1. Ba4IrAu [C2/c]: r²SCAN+rVV10 density of states at the Fermi level 0.55 per eV per atom
2. CdBi2 [Pnnm]: r²SCAN+rVV10 density of states at the Fermi level 0.47 per eV per atom
3. Mg4Ag3Bi [R-3m]: DFT-r2SCAN density of states at the Fermi level 0.28 per eV per atom
4. BaRh2In5 [Immm]: DFT-r2SCAN density of states at the Fermi level 0.50 per eV per atom
5. YTh3P4 [Pm-3m]: DFT-r2SCAN density of states at the Fermi level 0.45 per eV per atom
6. MnIrO4 [Cmmm]: r²SCAN+U density of states at the Fermi level 0.21 per eV per atom
7. Ni12Pt3Cu [P4/mmm]: DFT-r2SCAN density of states at the Fermi level 1.10 per eV per atom
8. ScIr2Zn [P4/mmm]: DFT-r2SCAN density of states at the Fermi level 0.56 per eV per atom
9. Mg5Cu4Ag [P4/mmm]: DFT-r2SCAN density of states at the Fermi level 0.27 per eV per atom
10. NiCu [R-3m]: DFT-r2SCAN density of states at the Fermi level 1.00 per eV per atom
11. Y3Ir2PtSn3 [P-62m]: DFT-r2SCAN density of states at the Fermi level 0.44 per eV per atom
12. CrMnRh6 [P-6m2]: DFT-r2SCAN density of states at the Fermi level 0.99 per eV per atom
13. Ca2GaSi3 [Imm2]: DFT-r2SCAN density of states at the Fermi level 0.30 per eV per atom
14. Y2Ni3Si [P6_3/mmc]: DFT-r2SCAN density of states at the Fermi level 0.52 per eV per atom
15. NiPd2Pt [P4/mmm]: DFT-r2SCAN density of states at the Fermi level 0.78 per eV per atom
16. Bi5Al2O12 [C2/m]: DFT-r2SCAN density of states at the Fermi level 0.30 per eV per atom
17. Y3Ru2Pt [P4/mmm]: DFT-r2SCAN density of states at the Fermi level 0.37 per eV per atom
18. La4Pd12Ge [Im-3m]: DFT-r2SCAN density of states at the Fermi level 0.27 per eV per atom
19. Pb2P3O10 [Cm]: DFT-r2SCAN density of states at the Fermi level 0.32 per eV per atom
20. PdCu4 [P4_2/m]: DFT-r2SCAN density of states at the Fermi level 0.30 per eV per atom
21. WRh4Pt4 [P1]: DFT-r2SCAN density of states at the Fermi level 1.02 per eV per atom
22. Ta2CoB2 [P4/mbm]: DFT-r2SCAN density of states at the Fermi level 0.31 per eV per atom
23. Nb4GaSi [P4/mcc]: DFT-r2SCAN density of states at the Fermi level 0.65 per eV per atom
24. Ti6Co7 [R-3m]: DFT-r2SCAN density of states at the Fermi level 0.85 per eV per atom